Relaxed structures from a DFT study of Re on Mg's site in MgZnO2 (Pmc21)

They can include metastable forms and reference structures, such as a clean host or a free molecule. Learned potentials proposed many of the starting structures, and made any amorphous part.

A periodic cell (Mg39O80ReZn40, atomic moments summing to 2.8 μB), relaxed in r2SCAN:
160
Lattice="13.0582 0 0 6.5291 5.614 -10.3053 6.5291 11.228 5.1527" pbc="T T T"
O 7.419 5.004 -9.081
Mg 9.746 4.648 -7.769
Mg 16.326 4.648 -7.723
Mg 13.053 4.659 -7.721
Zn 8.138 7.462 -7.745
Zn 11.409 7.481 -7.722
Zn 14.687 7.488 -7.732
Zn 17.967 7.475 -7.67
Mg 9.78 10.263 -7.737
Mg 13.048 10.275 -7.727
Mg 16.31 10.277 -7.727
Mg 19.587 10.268 -7.725
Mg 6.622 4.664 -7.333
O 17.943 9.364 -7.156
O 9.776 6.519 -7.129
O 13.055 6.538 -7.131
O 16.327 6.537 -7.133
O 11.416 9.368 -7.144
O 14.682 9.37 -7.143
O 21.214 9.354 -7.144
O 13.05 12.147 -7.128
O 19.576 12.136 -7.128
O 22.829 12.13 -7.133
O 16.304 12.152 -7.128
O 6.513 6.601 -6.983
Zn 11.406 3.763 -5.164
Mg 9.793 6.582 -5.156
Mg 13.044 6.582 -5.16
Zn 8.186 9.379 -5.157
Zn 11.417 9.382 -5.151
Mg 13.042 12.246 -5.156
Mg 19.595 12.16 -5.158
Mg 22.876 12.244 -5.163
Zn 14.839 14.948 -5.177
Zn 18.045 14.936 -5.185
Zn 21.206 14.95 -5.171
Zn 24.529 15.178 -5.243
Zn 4.864 3.742 -5.1
Zn 14.671 3.744 -5.129
Mg 16.306 6.579 -5.149
Zn 14.668 9.374 -5.148
Zn 17.943 9.364 -5.149
Mg 16.324 12.178 -5.15
Zn 8.223 3.721 -5.002
Mg 6.528 6.634 -5.028
O 6.533 4.711 -4.565
O 13.042 4.71 -4.554
O 11.421 7.5 -4.568
O 14.673 7.488 -4.573
O 16.313 10.31 -4.551
O 13.045 10.359 -4.561
O 14.701 13.109 -4.553
O 17.968 13.062 -4.573
O 21.211 13.074 -4.565
O 11.435 13.235 -4.606
O 16.476 15.9 -4.587
O 9.821 4.735 -4.484
O 16.302 4.712 -4.532
O 8.191 7.511 -4.524
O 17.917 7.496 -4.527
O 19.586 10.293 -4.55
O 9.802 10.362 -4.547
O 19.613 15.924 -4.534
O 22.774 15.9 -4.526
Zn 11.344 1.91 -2.58
Mg 6.518 4.662 -2.576
Mg 13.041 4.677 -2.587
Mg 16.307 4.674 -2.562
Zn 11.415 7.504 -2.577
Zn 14.673 7.493 -2.582
Mg 9.786 10.312 -2.573
Mg 13.04 10.298 -2.588
Mg 16.322 10.269 -2.573
Mg 19.578 10.287 -2.576
Zn 14.695 13.094 -2.553
Zn 17.951 13.116 -2.583
Zn 21.213 13.114 -2.581
Zn 11.421 13.15 -2.617
Zn 4.884 1.868 -2.545
Zn 8.135 1.859 -2.534
Zn 14.691 1.894 -2.526
Mg 9.79 4.696 -2.528
Zn 8.173 7.525 -2.542
Zn 17.933 7.501 -2.536
O 4.885 3.763 -1.992
O 8.154 3.761 -1.991
O 11.417 3.77 -1.976
O 14.669 3.777 -1.994
O 6.53 6.54 -1.997
O 13.041 6.544 -1.974
O 16.299 6.543 -1.969
O 8.156 9.406 -1.966
O 11.412 9.388 -1.995
O 14.671 9.38 -2.013
O 17.957 9.382 -1.966
O 16.333 12.137 -1.981
O 9.801 12.186 -1.969
O 13.036 12.169 -1.985
O 19.584 12.158 -1.966
O 17.938 14.992 -1.989
O 21.215 14.984 -1.958
O 9.79 6.561 -1.938
O 11.439 15.005 -1.941
O 14.78 14.892 -1.801
Mg 3.274 0.94 0.024
Mg 6.531 0.95 0.028
Mg 9.782 0.897 -0.007
Zn 8.16 3.748 0.004
Zn 4.892 3.754 0.005
Zn 11.449 3.778 -0.005
Zn 14.679 3.757 -0.005
Mg 6.528 6.572 -0.018
Mg 9.788 6.587 0.025
Mg 13.05 6.587 -0.004
Mg 16.306 6.58 0
Zn 8.14 9.392 0.027
Zn 11.411 9.373 -0.004
Zn 14.67 9.373 -0.025
Zn 17.953 9.368 0.034
Mg 9.778 12.204 0.009
Mg 13.039 12.202 -0.01
Mg 16.311 12.192 -0.012
Mg 19.571 12.199 0.001
Re 12.949 0.519 0.123
O 11.468 1.837 0.534
O 1.637 1.896 0.561
O 4.902 1.876 0.592
O 8.182 1.867 0.581
O 3.259 4.709 0.596
O 6.533 4.705 0.601
O 9.802 4.695 0.603
O 13.055 4.717 0.61
O 8.148 7.494 0.587
O 11.421 7.489 0.586
O 14.678 7.493 0.579
O 17.953 7.465 0.552
O 9.784 10.331 0.607
O 13.043 10.329 0.583
O 16.298 10.322 0.567
O 11.412 13.092 0.618
O 14.678 13.053 0.639
O 17.939 13.104 0.602
O 21.194 13.088 0.638
O 19.575 10.346 0.654
Mg 16.267 10.265 2.532
Zn 4.874 7.447 2.55
Zn 8.14 7.489 2.574
Zn 11.42 7.476 2.573
Zn 14.676 7.48 2.57
Mg 9.793 10.282 2.577
Mg 13.039 10.282 2.552
Mg 19.522 10.261 2.631
O 17.87 9.317 3.039
O 11.424 9.359 3.133
O 14.651 9.361 3.145
O 8.146 9.383 3.168
O 9.77 12.147 3.199
O 13.034 12.138 3.208
O 16.299 12.129 3.18
O 19.517 12.205 3.288

A periodic cell (Mg39O80ReZn40, charge +2, atomic moments summing to 1 μB), relaxed in r2SCAN with forces of up to 0.11 eV/Å left:
160
Lattice="13.0582 0 0 6.5291 5.614 -10.3053 6.5291 11.228 5.1527" pbc="T T T"
Re 19.595 6.464 -9.907
Mg 9.815 4.637 -7.709
Mg 16.301 4.636 -7.71
Mg 13.058 4.651 -7.712
Zn 11.45 7.505 -7.726
Zn 14.666 7.503 -7.724
Mg 9.811 10.307 -7.735
Mg 13.057 10.287 -7.729
Mg 16.301 10.307 -7.735
Mg 19.584 10.312 -7.717
Mg 6.529 4.526 -7.612
Zn 8.265 7.546 -7.63
Zn 17.846 7.546 -7.633
O 6.528 6.513 -7.451
O 17.947 9.401 -7.153
O 21.222 9.402 -7.154
O 9.813 6.518 -7.13
O 13.057 6.529 -7.129
O 16.3 6.516 -7.127
O 11.422 9.378 -7.141
O 14.69 9.376 -7.141
O 13.057 12.157 -7.115
O 16.309 12.165 -7.116
O 19.584 12.172 -7.124
O 22.859 12.165 -7.117
Mg 6.528 6.563 -5.258
Mg 13.057 6.571 -5.156
Mg 19.586 12.2 -5.153
Zn 14.84 14.866 -5.198
Zn 24.332 14.866 -5.205
Zn 4.865 3.711 -5.141
Zn 8.195 3.71 -5.139
Zn 11.441 3.719 -5.138
Zn 14.674 3.722 -5.14
Mg 9.818 6.553 -5.145
Mg 16.297 6.553 -5.142
Zn 8.162 9.374 -5.141
Zn 11.425 9.357 -5.145
Zn 14.682 9.357 -5.145
Zn 17.945 9.373 -5.141
Mg 13.058 12.165 -5.147
Mg 16.332 12.158 -5.145
Mg 22.842 12.158 -5.146
Zn 17.974 14.972 -5.139
Zn 21.2 14.973 -5.145
O 6.53 4.7 -4.66
O 8.147 7.457 -4.658
O 17.968 7.457 -4.655
O 9.807 4.681 -4.558
O 13.058 4.697 -4.557
O 16.31 4.68 -4.557
O 11.429 7.475 -4.567
O 14.684 7.475 -4.566
O 19.583 10.318 -4.571
O 17.947 13.095 -4.56
O 21.227 13.096 -4.562
O 9.789 10.297 -4.537
O 13.055 10.303 -4.542
O 16.32 10.297 -4.537
O 11.423 13.066 -4.548
O 14.693 13.065 -4.546
O 13.053 15.834 -4.515
O 16.313 15.944 -4.53
O 19.588 15.939 -4.533
O 22.86 15.942 -4.531
Mg 6.528 4.659 -2.65
Zn 4.908 1.864 -2.573
Zn 8.158 1.862 -2.573
Mg 9.79 4.658 -2.591
Mg 13.057 4.675 -2.599
Mg 16.327 4.659 -2.59
Zn 8.151 7.474 -2.632
Zn 11.426 7.488 -2.578
Zn 14.681 7.488 -2.577
Zn 17.963 7.476 -2.629
Mg 9.788 10.255 -2.56
Mg 13.058 10.258 -2.57
Mg 16.328 10.255 -2.56
Mg 19.587 10.263 -2.597
Zn 11.409 13.045 -2.553
Zn 14.712 13.043 -2.551
Zn 17.965 13.083 -2.572
Zn 21.219 13.082 -2.574
Zn 11.427 1.866 -2.53
Zn 14.694 1.869 -2.532
O 4.905 3.754 -2.015
O 8.153 3.754 -2.019
O 11.433 3.752 -1.993
O 14.682 3.755 -1.993
O 6.528 6.519 -2.026
O 9.781 6.531 -2.004
O 13.055 6.528 -1.964
O 16.33 6.533 -2.004
O 8.149 9.343 -2.004
O 17.968 9.344 -2.002
O 11.425 9.361 -1.982
O 14.691 9.361 -1.981
O 9.775 12.126 -1.953
O 13.059 12.134 -1.967
O 16.347 12.127 -1.953
O 19.591 12.127 -1.976
O 11.392 14.941 -1.986
O 14.725 14.941 -1.986
O 17.966 14.96 -1.972
O 21.209 14.958 -1.973
O 13.061 0.918 -1.672
Mg 3.319 0.946 -0.022
Mg 9.744 0.945 -0.021
Mg 6.532 0.969 0.011
Zn 4.918 3.764 -0.021
Zn 8.141 3.764 -0.027
Zn 11.416 3.863 -0.043
Zn 14.699 3.872 -0.042
Mg 6.53 6.574 -0.046
Mg 9.778 6.593 -0.026
Mg 13.057 6.6 0.006
Mg 16.338 6.594 -0.027
Zn 8.148 9.365 -0.008
Zn 11.429 9.357 0.006
Zn 14.695 9.356 0.006
Zn 17.976 9.363 -0.007
Mg 9.778 12.174 0.019
Mg 13.061 12.163 0.007
Mg 16.345 12.172 0.018
Mg 19.591 12.174 -0.017
O 1.629 1.895 0.583
O 4.896 1.884 0.589
O 8.168 1.884 0.589
O 11.434 1.887 0.586
O 3.274 4.707 0.593
O 6.53 4.713 0.601
O 9.785 4.706 0.592
O 13.056 4.701 0.611
O 8.148 7.482 0.576
O 11.412 7.47 0.591
O 14.703 7.469 0.591
O 17.97 7.48 0.575
O 9.785 10.301 0.597
O 13.061 10.297 0.617
O 16.338 10.299 0.596
O 11.424 13.069 0.594
O 14.7 13.067 0.594
O 17.984 13.068 0.65
O 21.197 13.07 0.649
O 19.59 10.333 0.657
Zn 4.906 7.474 2.553
Zn 8.147 7.479 2.555
Zn 11.413 7.497 2.58
Zn 14.695 7.496 2.58
Mg 6.53 10.286 2.623
Mg 9.799 10.268 2.557
Mg 13.058 10.268 2.585
Mg 16.318 10.267 2.555
O 8.162 9.375 3.175
O 11.418 9.377 3.184
O 14.698 9.377 3.18
O 17.956 9.373 3.17
O 9.788 12.138 3.184
O 13.06 12.142 3.194
O 16.333 12.135 3.184

A periodic cell (Mg15O32ReZn16, charge +1, atomic moments summing to 1.8 μB), relaxed in r2SCAN with forces of up to 0.23 eV/Å left:
64
Lattice="-6.5291 5.614 5.1527 -6.5291 5.614 -5.1527 -6.5291 -5.614 5.1527" pbc="T T T"
Mg -6.575 4.689 -2.62
O -8.18 3.772 -1.999
O -4.945 3.786 -2.025
O -9.793 6.548 -1.982
Zn -11.452 3.938 -0.062
Mg -9.636 0.891 -0.05
Mg -3.276 0.906 -0.041
Mg -6.483 0.969 -0.009
Re -12.687 1.168 0.011
Zn -4.909 3.748 -0.025
Zn -8.171 3.759 -0.01
Mg -9.816 6.637 -0.011
Zn -11.464 9.463 -0.022
O -13.222 10.446 0.522
O -8.105 1.879 0.576
O -4.857 1.872 0.576
O -13.09 4.75 0.606
O -6.534 4.698 0.617
O -9.802 4.754 0.565
O -11.458 7.563 0.56
O -11.156 2.012 0.657
Mg -6.56 -0.948 2.548
Mg -9.825 4.671 2.531
Zn -11.459 7.513 2.55
Mg -9.806 -0.965 2.583
Mg -3.278 -0.934 2.563
Zn -14.694 1.85 2.561
Zn -8.155 1.864 2.561
Zn -4.9 1.873 2.565
Mg -6.565 4.616 2.58
Mg -13.082 4.677 2.577
Zn -14.673 7.508 2.565
Zn -11.37 1.891 2.767
O -4.917 -1.862 3.134
O -14.699 3.725 3.135
O -8.214 3.747 3.132
O -16.313 6.512 3.143
O -9.834 6.536 3.146
O -8.171 -1.876 3.163
O -13.037 0.938 3.158
O -9.769 0.901 3.202
O -6.527 0.916 3.166
O -11.448 3.775 3.164
O -4.919 3.76 3.157
O -13.066 6.544 3.175
Zn -8.12 -1.93 5.138
Mg -13.073 0.931 5.139
Mg -6.55 1.012 5.134
Zn -14.692 3.723 5.13
Zn -8.275 3.756 5.107
Mg -9.769 0.913 5.178
Zn -11.477 3.735 5.163
O -8.104 -3.913 5.688
O -9.763 -0.976 5.729
O -11.434 1.827 5.728
O -14.679 1.854 5.746
O -8.178 1.901 5.734
O -13.091 4.705 5.734
O -16.307 4.679 5.761
O -9.873 4.682 5.755
Mg -9.805 -0.989 7.696
Zn -14.762 1.886 7.716
Zn -11.374 1.889 7.691
O -13.107 0.9 8.396

A periodic cell (Mg15O32ReZn16, atomic moments summing to 2.8 μB), relaxed in r2SCAN with forces of up to 0.26 eV/Å left:
64
Lattice="-6.5291 5.614 5.1527 -6.5291 5.614 -5.1527 -6.5291 -5.614 5.1527" pbc="T T T"
Mg -6.572 4.717 -2.661
O -8.176 3.795 -2.024
O -4.945 3.802 -2.012
O -9.882 6.547 -1.829
Mg -3.389 0.839 -0.051
Mg -9.818 0.951 -0.084
Zn -11.459 3.856 -0.068
Zn -11.406 9.368 -0.063
Mg -6.568 0.982 -0.02
Zn -8.168 3.767 -0.031
Zn -4.887 3.758 -0.019
Mg -9.824 6.566 0.113
O -11.492 1.878 0.463
O -8.215 1.877 0.543
O -13.043 10.277 0.496
O -4.913 1.863 0.568
O -9.803 4.672 0.617
O -13.047 4.812 0.566
O -11.445 7.521 0.599
O -6.531 4.673 0.653
O -1.814 0.842 1.136
Mg -9.847 -0.899 2.536
Mg -6.51 -0.888 2.515
Mg -3.233 -0.853 2.475
Zn -8.193 1.904 2.531
Mg -13.094 4.699 2.524
Zn -14.678 7.531 2.535
Zn -11.47 1.882 2.553
Zn -4.89 1.886 2.566
Mg -9.824 4.643 2.573
Mg -6.517 4.663 2.629
Zn -11.468 7.532 2.571
Zn -14.749 1.869 2.824
O -8.177 -1.734 3.006
O -4.871 -1.797 3.108
O -9.836 0.973 3.13
O -6.553 0.979 3.128
O -11.484 3.749 3.089
O -8.174 3.78 3.146
O -4.858 3.773 3.106
O -16.294 6.527 3.109
O -9.819 6.54 3.138
O -13.036 0.93 3.245
O -14.695 3.758 3.176
O -13.076 6.559 3.17
Zn -8.026 -1.994 5.026
Mg -9.78 0.925 5.112
Mg -6.54 1.035 5.1
Zn -11.544 3.648 5.08
Zn -8.224 3.768 5.133
Re -6.848 -4.372 5.219
Mg -13.065 0.912 5.198
Zn -14.716 3.758 5.198
O -9.706 -0.982 5.66
O -11.43 1.794 5.742
O -8.185 1.885 5.705
O -9.95 4.563 5.653
O -16.351 4.729 5.719
O -13.077 4.719 5.702
O -14.681 1.856 5.787
Mg -9.763 -0.958 7.637
Zn -11.338 1.948 7.7
Zn -14.719 1.962 7.794
O -12.971 0.97 8.406

A periodic cell (Mg15O32ReZn16, atomic moments summing to 2.8 μB), relaxed in r2SCAN with forces of up to 0.25 eV/Å left:
64
Lattice="-6.5291 5.614 5.1527 -6.5291 5.614 -5.1527 -6.5291 -5.614 5.1527" pbc="T T T"
Mg -9.765 4.681 -2.537
Mg -6.503 4.687 -2.447
O -8.14 3.736 -1.977
O -4.876 3.72 -1.958
O -9.734 6.542 -1.915
Mg -3.446 0.881 -0.126
Mg -9.792 0.913 0.013
Mg -6.573 0.956 0.015
Zn -11.447 3.727 0.016
Zn -8.138 3.724 0.017
Zn -4.896 3.743 0.039
Mg -13.043 6.577 -0.008
Zn -11.357 9.353 0.004
Mg -9.78 6.551 0.066
Re -13.356 1.11 0.324
O -11.466 1.751 0.649
O -8.199 1.848 0.624
O -4.941 1.85 0.61
O -9.803 4.632 0.587
O -13.051 4.703 0.628
O -11.435 7.489 0.577
O -6.534 4.62 0.714
O -12.966 10.381 0.676
Mg -6.483 -0.938 2.536
Mg -9.79 4.581 2.55
Mg -9.813 -0.928 2.57
Zn -14.504 1.726 2.604
Zn -8.142 1.852 2.613
Zn -4.827 1.853 2.601
Mg -16.287 4.615 2.608
Mg -13.069 4.614 2.613
Zn -14.699 7.47 2.593
Zn -11.496 7.474 2.558
Zn -11.476 1.813 2.723
Mg -6.52 4.631 2.67
O -8.144 -1.738 3.085
O -9.919 6.439 3.067
O -4.877 -1.856 3.204
O -9.779 0.928 3.217
O -6.49 0.921 3.181
O -14.678 3.658 3.189
O -11.422 3.712 3.174
O -8.157 3.734 3.237
O -4.873 3.736 3.196
O -16.304 6.5 3.212
O -13.094 6.499 3.199
O -12.916 0.815 3.54
O -8.407 -3.611 4.968
Zn -8.178 -1.656 5.052
Mg -9.799 0.984 5.189
Zn -14.67 3.688 5.182
Zn -11.419 3.716 5.165
Zn -8.164 3.759 5.207
Mg -13.042 0.928 5.443
O -13.035 4.693 5.726
O -9.802 -0.887 5.791
O -11.384 1.89 5.846
O -8.136 1.877 5.755
O -16.296 4.683 5.763
O -9.793 4.701 5.784
O -14.711 1.852 5.859
Zn -11.415 1.857 7.82
Zn -14.777 1.91 7.857
O -13.068 0.916 8.306

A periodic cell (Mg15O32ReZn16, charge +2, atomic moments summing to 1 μB), relaxed in r2SCAN:
64
Lattice="-6.5291 5.614 5.1527 -6.5291 5.614 -5.1527 -6.5291 -5.614 5.1527" pbc="T T T"
Mg -9.795 4.649 -2.56
Mg -6.525 4.583 -2.433
O -8.186 3.709 -1.995
O -4.862 3.711 -1.995
O -9.762 6.528 -1.985
Mg -9.82 0.949 0.028
Mg -3.227 0.949 0.029
Mg -6.523 0.958 0.028
Zn -8.19 3.704 -0.017
Zn -4.86 3.705 -0.017
Zn -11.459 3.802 0.009
Mg -9.779 6.523 -0.009
Mg -13.053 6.582 0.01
Zn -11.278 9.247 -0.02
O -6.526 4.662 0.533
O -8.186 1.846 0.605
O -4.861 1.847 0.607
O -11.583 1.864 0.6
O -13.054 4.727 0.632
O -9.802 4.658 0.611
O -11.398 7.435 0.609
O -13.058 10.216 0.646
Mg -6.524 4.516 2.466
Mg -9.783 -0.962 2.593
Mg -6.524 -0.951 2.582
Zn -8.162 1.843 2.583
Zn -4.883 1.838 2.585
Mg -16.319 4.645 2.582
Mg -9.788 4.645 2.582
Mg -13.052 4.667 2.6
Zn -14.684 7.435 2.603
Zn -11.412 7.437 2.604
Zn -14.659 1.882 2.664
Zn -11.446 1.879 2.661
O -8.143 -1.878 3.189
O -4.906 -1.883 3.186
O -13.053 0.869 3.165
O -9.812 0.916 3.166
O -6.524 0.919 3.191
O -11.42 3.748 3.176
O -8.149 3.743 3.184
O -4.899 3.741 3.183
O -14.686 3.751 3.176
O -16.345 6.51 3.214
O -13.048 6.529 3.21
O -9.755 6.51 3.214
Re -6.525 -4.91 5.051
Mg -13.053 0.935 5.143
Mg -9.799 0.909 5.143
Zn -8.305 3.632 5.133
Zn -8.119 -1.813 5.165
Zn -14.671 3.759 5.161
Zn -11.44 3.756 5.16
O -14.681 1.847 5.727
O -11.425 1.845 5.73
O -7.993 -3.751 5.757
O -9.777 -0.956 5.763
O -8.18 1.82 5.761
O -16.319 4.694 5.778
O -13.054 4.692 5.773
O -9.793 4.694 5.777
Zn -14.801 1.926 7.664
Zn -11.303 1.92 7.667
O -13.053 0.838 8.319

A periodic cell (Mg39O80ReZn40, charge +4, atomic moments summing to 1 μB), relaxed in r2SCAN with forces of up to 0.19 eV/Å left:
160
Lattice="13.0582 0 0 6.5291 5.614 -10.3053 6.5291 11.228 5.1527" pbc="T T T"
O 19.581 6.603 -7.891
Mg 13.057 10.294 -7.778
Mg 9.811 4.633 -7.725
Mg 13.057 4.65 -7.73
Mg 16.303 4.631 -7.724
Zn 11.452 7.502 -7.716
Zn 14.661 7.499 -7.713
Mg 9.813 10.303 -7.719
Mg 16.297 10.301 -7.718
Mg 19.585 10.318 -7.705
Mg 6.527 4.606 -7.644
Zn 8.216 7.521 -7.333
Zn 17.896 7.522 -7.313
O 11.432 9.376 -7.162
O 14.679 9.374 -7.16
O 17.956 9.398 -7.153
O 21.214 9.396 -7.153
O 13.058 12.16 -7.154
O 16.299 12.175 -7.151
O 22.872 12.176 -7.151
O 9.797 6.51 -7.126
O 13.055 6.521 -7.132
O 16.313 6.508 -7.122
O 19.585 12.179 -7.147
Zn 4.872 3.717 -5.157
Zn 8.188 3.717 -5.159
Zn 11.443 3.732 -5.174
Zn 14.673 3.727 -5.176
Mg 13.058 6.565 -5.162
Zn 11.449 9.359 -5.16
Zn 14.667 9.358 -5.158
Mg 13.059 12.176 -5.182
Mg 16.315 12.183 -5.175
Mg 19.587 12.218 -5.178
Mg 22.859 12.183 -5.175
Zn 14.874 14.862 -5.248
Zn 24.302 14.86 -5.248
Zn 17.993 14.975 -5.174
Zn 21.189 14.975 -5.171
Mg 9.849 6.534 -5.129
Mg 16.267 6.529 -5.125
Zn 8.178 9.424 -5.115
Zn 17.939 9.426 -5.117
O 8.192 7.488 -4.675
O 17.928 7.486 -4.683
O 6.53 4.646 -4.571
O 9.807 4.668 -4.552
O 13.059 4.687 -4.561
O 11.442 7.477 -4.566
O 14.676 7.476 -4.565
O 9.816 10.322 -4.567
O 13.058 10.323 -4.561
O 16.301 10.322 -4.566
O 19.587 10.335 -4.582
O 11.44 13.094 -4.565
O 14.677 13.095 -4.564
O 17.942 13.102 -4.598
O 21.233 13.102 -4.597
O 13.061 15.993 -4.595
O 16.307 4.664 -4.55
Mg 6.531 6.563 -4.454
O 16.319 15.93 -4.542
O 19.589 15.946 -4.548
O 22.861 15.931 -4.54
Zn 4.911 1.843 -2.607
Zn 8.144 1.84 -2.609
Zn 11.317 1.916 -2.604
Zn 14.805 1.922 -2.612
Mg 6.528 4.524 -2.565
Mg 9.789 4.651 -2.593
Mg 13.057 4.671 -2.612
Mg 16.322 4.651 -2.591
Zn 8.281 7.549 -2.573
Zn 11.465 7.497 -2.579
Zn 14.66 7.497 -2.578
Zn 17.838 7.548 -2.573
Mg 9.815 10.299 -2.59
Mg 13.058 10.28 -2.593
Mg 16.301 10.299 -2.59
Mg 19.586 10.303 -2.613
Zn 11.43 13.084 -2.568
Zn 14.692 13.085 -2.568
Zn 17.954 13.1 -2.619
Zn 21.216 13.098 -2.618
O 6.528 6.526 -2.263
O 4.865 3.716 -1.99
O 8.19 3.714 -1.991
O 11.44 3.739 -1.973
O 14.672 3.739 -1.972
O 9.814 6.517 -1.993
O 13.061 6.508 -1.951
O 16.306 6.516 -1.992
O 8.158 9.393 -2.03
O 11.427 9.369 -2.005
O 14.688 9.369 -2.005
O 17.956 9.392 -2.03
O 9.786 12.166 -1.991
O 13.06 12.154 -1.983
O 16.331 12.165 -1.989
O 19.585 12.159 -2.003
O 11.42 14.989 -2
O 14.695 14.992 -2.002
O 17.961 14.968 -1.991
O 21.211 14.967 -1.993
O 13.053 0.881 -1.601
Mg 6.528 6.584 -0.157
Mg 19.585 12.19 -0.052
Mg 3.379 0.898 -0.045
Mg 9.671 0.898 -0.046
Mg 6.526 0.973 0.009
Zn 8.152 3.75 -0.005
Zn 4.908 3.752 -0.004
Zn 11.398 3.975 -0.049
Zn 14.712 3.967 -0.047
Mg 9.783 6.607 -0.012
Mg 13.059 6.623 0.016
Mg 16.331 6.605 -0.01
Zn 8.148 9.39 -0.029
Zn 11.432 9.371 -0.023
Zn 14.686 9.372 -0.024
Zn 17.965 9.388 -0.027
Mg 9.783 12.18 -0.03
Mg 13.058 12.171 -0.016
Mg 16.334 12.182 -0.027
Re 13.051 0.989 0.305
O 1.597 1.809 0.435
O 11.455 1.811 0.432
O 6.53 4.739 0.526
O 8.126 7.492 0.5
O 17.988 7.49 0.502
O 4.892 1.88 0.598
O 8.161 1.879 0.601
O 3.279 4.715 0.607
O 9.775 4.718 0.608
O 13.056 4.695 0.62
O 11.412 7.485 0.581
O 14.703 7.487 0.582
O 9.784 10.312 0.561
O 13.058 10.308 0.595
O 16.332 10.314 0.562
O 19.585 10.35 0.627
O 11.416 13.071 0.576
O 14.699 13.072 0.575
O 17.978 13.074 0.626
O 21.196 13.07 0.621
Zn 4.919 7.468 2.499
Zn 8.14 7.468 2.496
Mg 9.802 10.257 2.513
Mg 16.312 10.257 2.513
Zn 11.414 7.505 2.569
Zn 14.698 7.507 2.57
Mg 6.528 10.238 2.576
Mg 13.057 10.272 2.561
O 8.163 9.372 3.135
O 17.951 9.372 3.135
O 11.417 9.388 3.158
O 14.697 9.39 3.16
O 9.78 12.12 3.173
O 13.056 12.144 3.19
O 16.333 12.121 3.173

A periodic cell (Mg15O32ReZn16, charge +4, net moment 1 μB), relaxed in HSE06 with forces of up to 0.37 eV/Å left:
64
Lattice="-6.5291 5.614 5.1527 -6.5291 5.614 -5.1527 -6.5291 -5.614 5.1527" pbc="T T T"
Mg -9.779 4.666 -2.562
Mg -6.528 4.561 -2.522
O -8.166 3.754 -1.963
O -4.889 3.755 -1.963
O -9.794 6.526 -1.94
Zn -11.417 3.951 -0.065
Zn -11.235 9.236 -0.066
Mg -9.675 0.894 -0.047
Mg -3.386 0.893 -0.048
Mg -6.529 0.983 0.019
Zn -8.153 3.732 0.024
Zn -4.904 3.732 0.024
Mg -9.8 6.541 0.043
Mg -13.057 6.591 0.03
Re -13.06 0.955 0.308
O -11.48 1.758 0.496
O -8.167 1.871 0.617
O -4.892 1.871 0.616
O -13.057 4.673 0.628
O -9.791 4.67 0.612
O -6.528 4.727 0.641
O -11.419 7.467 0.627
O -13.053 10.385 0.572
O -13.059 0.953 2.518
Mg -9.807 -0.945 2.591
Mg -6.527 -0.928 2.56
Zn -8.133 1.847 2.587
Zn -4.924 1.846 2.586
Mg -6.527 4.588 2.622
Mg -13.056 4.683 2.609
Mg -9.79 4.651 2.568
Zn -14.664 7.484 2.608
Zn -11.451 7.484 2.607
Zn -14.786 1.923 2.794
Zn -11.327 1.924 2.783
O -8.151 -1.864 3.166
O -4.906 -1.864 3.168
O -9.792 0.914 3.214
O -6.528 0.91 3.22
O -8.17 3.742 3.176
O -4.884 3.741 3.175
O -14.686 3.761 3.184
O -11.427 3.761 3.185
O -16.329 6.522 3.167
O -13.057 6.541 3.203
O -9.784 6.522 3.167
Zn -8.168 -1.656 5.085
Zn -8.351 3.621 5.087
Mg -9.788 0.93 5.197
Zn -14.659 3.787 5.183
Zn -11.455 3.784 5.183
Mg -13.057 0.95 5.28
O -8.106 -3.853 5.638
O -14.674 1.863 5.736
O -11.441 1.863 5.741
O -9.795 -0.943 5.764
O -8.166 1.852 5.78
O -16.319 4.694 5.776
O -13.057 4.718 5.759
O -9.794 4.694 5.776
Mg -9.795 -0.962 7.72
Zn -14.85 1.958 7.688
Zn -11.273 1.953 7.696
O -13.05 0.872 8.772

A periodic cell (Mg15O32ReZn16, charge +3, net moment 2 μB), relaxed in HSE06 with forces of up to 0.65 eV/Å left:
64
Lattice="-6.5291 5.614 5.1527 -6.5291 5.614 -5.1527 -6.5291 -5.614 5.1527" pbc="T T T"
Mg -9.79 4.661 -2.577
Mg -6.526 4.539 -2.521
O -8.174 3.747 -1.976
O -4.878 3.747 -1.976
O -9.804 6.528 -1.95
Mg -9.71 0.925 -0.055
Mg -3.343 0.924 -0.055
Zn -11.424 3.898 -0.078
Zn -11.261 9.258 -0.084
Mg -6.526 0.981 -0.007
Zn -8.156 3.743 0.016
Zn -4.897 3.743 0.016
Mg -13.055 6.58 0.015
Mg -9.788 6.55 0.036
Re -13.049 0.942 0.348
O -11.458 1.832 0.539
O -8.164 1.873 0.594
O -4.888 1.873 0.594
O -13.055 4.678 0.615
O -9.8 4.673 0.598
O -6.526 4.749 0.59
O -11.418 7.477 0.6
O -13.056 10.339 0.572
Mg -6.526 -0.93 2.547
Mg -9.791 -0.953 2.576
Zn -8.129 1.857 2.57
Zn -4.924 1.857 2.57
Mg -13.055 4.678 2.596
Mg -9.791 4.663 2.558
Mg -6.526 4.659 2.589
Zn -14.685 7.478 2.586
Zn -11.425 7.478 2.586
O -13.056 0.925 2.663
Zn -14.808 1.932 2.697
Zn -11.303 1.932 2.695
O -8.144 -1.871 3.14
O -4.909 -1.87 3.14
O -8.157 3.757 3.146
O -4.896 3.757 3.145
O -9.778 0.914 3.203
O -6.526 0.915 3.201
O -14.69 3.763 3.18
O -11.421 3.763 3.181
O -16.34 6.532 3.152
O -13.055 6.547 3.175
O -9.77 6.532 3.152
Zn -8.158 -1.716 5.075
Mg -13.055 0.96 5.093
Zn -8.321 3.644 5.068
Mg -9.794 0.936 5.188
Zn -14.666 3.768 5.181
Zn -11.445 3.768 5.182
O -8.121 -3.785 5.692
O -14.653 1.852 5.728
O -11.458 1.852 5.729
O -13.055 4.72 5.741
O -9.781 -0.942 5.751
O -8.163 1.862 5.753
O -16.327 4.707 5.755
O -9.784 4.707 5.755
Mg -9.791 -0.95 7.711
Zn -14.724 1.894 7.719
Zn -11.386 1.895 7.719
O -13.055 0.913 8.692
